First-principles data

We ran GGA-PBEsol on the Zn_Co defect in Zr6CoSi2 [P31m, trigonal] (substitution level 1/6) and found that its density of states within about 0.4 eV of the Fermi level is 0.993 states/eV per atom.
We ran AM05 on the Bi_Ge defect in niobium digermanide (NbGe2) [P3_212, trigonal] (substitution level 1/18) (remark: doubtful: it includes the strain energy of another functional's geometry) and found that its substitution energy is 1.89 eV.